First-principles data

α-cristobalite SiO2(101) with a single-silanol density of 4.9 nm⁻², reaction O-WF5* + H2Se → O-WF4(SeH)* + HF (co-reactant's ligand exchange; following O-H* + WF6 → O-WF5* + HF; the grafted W is bonded to one O of the surface), simulation cell of area 1.63 nm² by HSE06-D3(BJ)//r²SCAN+rVV10 (remark: r2SCAN+rVV10 missed its lab check on barriers; a higher saddle may lie on the way) → activation energy Ea measured from the adsorbed state 1.01 eV, transition-state energy relative to the separated reactants 0.55 eV, reverse activation energy relative to the adsorbed products 0.53 eV, largest energy rise from any state to any later state along the reaction coordinate, including product desorption 1.01 eV
Ge(111), with one F on each top Ge atom, etch step (*Ge)GeF3 + HCl(g) → *GeH + GeClF3(g) (HCl breaking the last Ge-Ge back bond; once the site has reacted with 2 F2), 1.25 nm² cell by rev-vdW-DF2//r²SCAN+rVV10 (remark: r2SCAN+rVV10 missed its lab check on barriers; an adsorbed atom starts beneath the surface; other bonds change too) → Ea from the adsorbed state 1.91 eV, transition-state energy relative to the separated reactants 1.70 eV, reverse activation energy from the adsorbed products 1.48 eV, maximum energy climb along the path through desorption, from any state to a later one 1.91 eV
otherwise hydrogen-covered silicon (110) surface, reaction SiCl4(g) → SiCl3* + Cl* (dissociative adsorption) at two top atoms that face each other across a trough (bare Si and bare Si), surface supercell of 1.25 nm² by rev-vdW-DF2//r²SCAN+rVV10 (remark: r2SCAN+rVV10 missed its lab check on barriers) → Ea from the adsorbed state 0.37 eV, transition-state energy relative to the separated reactants 0.05 eV, reverse activation energy 2.33 eV, energetic span δE, max(Ej − Ei) with state j after state i 0.37 eV
beta-Si3N4 (0001) surface, 6.0 NH2/nm² + 6.0 NH/nm², reaction N-H* + Cu(dmap)2 → N-Cu(dmap)* + Hdmap (first ligand exchange; dmap = 1-dimethylamino-2-propoxo), surface supercell of 1.50 nm² by RPBE//r²SCAN+rVV10 (remark: r2SCAN+rVV10 missed its lab check on barriers) → Ea from the adsorbed state 1.44 eV, transition-state energy relative to the separated reactants 1.98 eV, reverse activation energy from the adsorbed products 0.09 eV, overall barrier height, largest energy difference between any state and a later, higher one, counting desorption 1.98 eV
(100) surface of Si0.5Ge0.5 in the 2×1 reconstruction with one H at each end of every dimer, etch step (*Ge)(*Si)(*SiH)Ge(OH) + H2O(g) + H2O(g) → (*Ge)(*SiH)Ge(OH)2 + *SiH + H2O(g) (H2O breaking the Ge-Si back bond, with a second H2O as the proton's relay), Ge bound before reaction to one O (1.81 Å), two Si (2.40 and 2.48 Å) and another Ge (2.45 Å), of which the 2.40 Å bond breaks, 1.22 nm² in-plane cell by rev-vdW-DF2//r²SCAN+rVV10 (remark: r2SCAN+rVV10 missed its lab check on barriers; one random arrangement of the alloy) → Ea (from the adsorbed state) 1.90 eV, transition-state energy relative to the separated reactants 0.99 eV, reverse activation energy relative to the adsorbed products 1.15 eV
bare amorphous Al2O3, etch step (*Cl)(*O)(*OH)2AlCl2 → the surface without it + AlCl3(g) (AlCl3 leaving; once the site has reacted with 3 HCl), at the Al that starts bonded to O at 1.87, O at 1.94, O at 1.99, Cl at 2.25, Cl at 2.35 and Cl at 2.43 Å, whose 1.94 Å bond breaks, whose 1.87 Å bond breaks, whose 1.99 Å bond breaks, 1.11 nm² cell by r²SCAN+rVV10 (remark: not checked against measurements; a higher saddle may lie on the way; it's only for a move to another site; one patch of a glass that a learned potential made; the saddle covers only part of the step; the saddle may be that of another motion) → activation barrier from an intermediate 1.06 eV, reverse activation energy from an intermediate 0.59 eV, overall activation barrier including desorption (largest uphill energy difference from any state to a later one) 3.15 eV